SrAg2GeS4 (space group Pmn21); r²SCAN; volume per atom: 24 Å³ per atom
Cu2CdGeS3Te (space group Cm), As substituting for S (site 1 of 2), 1 in 12; HSE06 (remark: doubtful: it includes the strain energy of another functional's geometry); energy of substitution: 1.6 eV
Sc2ZrCoCu2Al3 (space group Amm2); r2SCAN+rVV10; volume per atom: 16 Å³ per atom
A15 Mo3Ir, Ce_Mo, site fraction 1/24; r2SCAN+SOC (remark: doubtful: it includes the strain energy of another functional's geometry); energy of substitution: 1.1 eV
TiW2MoAl12 (space group Pmm2), neutral W vacancy (site 2 of 2), 32-atom cell, from the pure elements; r²SCAN; formation enthalpy: 0.8 eV
TaNbO5 (tantalum niobium oxide) (space group C2), Cl_O (site 1 of 6), site fraction 1/20; r²SCAN; calculated widest band gap in the vicinity of the Fermi level: 3.083 eV; calculated energy gap between occupied and unoccupied states: 0.000 eV
Cs2AgBiCl6 (space group I4/m); SG4 (remark: doubtful: it includes the strain energy of another functional's geometry); enthalpy of formation: -1.3 eV atom⁻¹
SbAt3 (space group R-3), sheet, 2 layers; HSE03; ionisation energy: 6.0 eV
TeAsI (space group P21/m), free-standing 2D crystal, 1L; HISS+SOC; calculated minimum direct band gap: 1.657 eV
WGe2 (tungsten germanide) (space group I4/mmm), Sn_W, site fraction 1/9; HSE06; energy of substitution: 4.3 eV
intermetallic Pt2Pd2Sn (space group C2/m); PBEsol (remark: without LO-TO splitting); highest Γ-point phonon frequency: 189 cm-1
NaBaBO3 (space group C2/m); HSE06; calculated energy band gap: 5.5 eV
BaIrGaO6 (barium iridium gallium oxide) (space group P312), (11-20) slab, 5.2 Å thick; HSE06; calculated energy band gap: 2.1 eV
zinc-blende GaSb (space group F-43m), As substituting for Ga, 1 in 16; LDA; calculated energy gap between occupied and unoccupied states: 0.000 eV
UO3 (space group P212121), (100) surface, 10.4 Å film; HLE16; EA: 7.6 eV
MgCd4SeTe4 (space group Cm); r2SCAN+rVV10 (remark: doubtful: it includes the strain energy of another functional's geometry); enthalpy of formation: -0.6 eV atom⁻¹
CaAg2Sn (space group Pmmn), (100) surface, 12.2 Å film; PBEsol; work function: 3.8 eV
Sc5Te4 (scandium telluride) (space group I4/m), Te_Sc^{×} (12-fold site), supercell size: 27 atoms; r²SCAN; DOS within ~0.4 eV of E_F: 0.923 states/eV per atom
Ti2CoNiPt4Al4 (space group Cm); PBEsol; enthalpy of formation: -0.8 eV atom⁻¹
TiSnS4 (titanium tin sulfide) (space group Imma); PET-MAD-S 1.6 (machine-learned potential); enthalpy of formation: -1.0 eV atom⁻¹
Ca2LaYGa4Ge4 (space group C2/m); HSE06; calculated energy band gap: 0.0 eV
Nb3Ru5B2 (space group P4/mbm), Cl substituting for B, 1 in 8; HSE12s; DOS within ~0.4 eV of E_F: 0.206 states/eV per atom
intermetallic Ba2Al (space group I4/mmm); MS-PBEl; DOS within ~0.4 eV of E_F: 0.853 states/eV per atom
intermetallic Sc3Co8Sn (space group P3m1), Ru_Co (site 1 of 4), site fraction 1/24; r²SCAN; cell length a: 4.863 Å; c lattice constant: 8.134 Å; ⟨d⟩ from the doped site to its 6 NNs: 2.530 Å; volume change per atom: 0.842 %
Ca2Ta2O7 (calcium tantalum oxide) (space group Fd-3m), Ga_Ca, site fraction 1/8; HSE06; calculated widest band gap in the vicinity of the Fermi level: 4.015 eV; calculated energy gap between occupied and unoccupied states: 0.000 eV
BaNi2Ge (barium nickel germanide) (space group R-3m), (11-20) slab, 8.2 Å thick; TASK; calculated energy band gap: 0.0 eV
ZrPt7Ge2 (zirconium platinum germanide) (space group Fmmm); r²SCAN; DOS within ~0.4 eV of E_F: 0.259 states/eV per atom
CoNi5Si6 (cobalt nickel silicide) (space group Pmm2), Va_Si^{×} (site 4 of 6), supercell size: 48 atoms; r2SCAN+rVV10; DOS within ~0.4 eV of E_F: 0.234 states/eV per atom; spin polarisation near the Fermi level: -9.43 %; net spin magnetisation per cell: 2.886 μB; maximum atom-resolved spin moment: 1.566 μB
Ir8Cu (space group I4/mmm), (110) surface, 22.9 Å film; PBEsol; DOS within ~0.2 eV of E_F: 1.201 states/eV per atom
rock-salt PbTe; LDA; calculated widest band gap in the vicinity of the Fermi level: 0.557 eV; calculated energy gap between occupied and unoccupied states: 0.557 eV [measured: band gap = 0.3 eV (298 K)]
La6GeTe3S2 (space group C2/m); r²SCAN; calculated energy band gap: 0.0 eV
(10-10) intermetallic La2CrAl3 surface (space group P63/mmc), 14.8 Å thick; r²SCAN; mean nearest-neighbour distance: 2.959 Å; slab thickness between the outermost nuclei: 13.62 Å; smallest interatomic separation: 2.755 Å